Computed values

- Ti2Co2NiSi4 (No. 156): SevenNet-l3i5 (machine-learned potential) elastic tensor component C44 47.08 GPa
- ordered Cd0.2Zn0.8S (No. 160): PET-OMat-S+D3(BJ) (machine-learned potential) elastic tensor component C44 23.98 GPa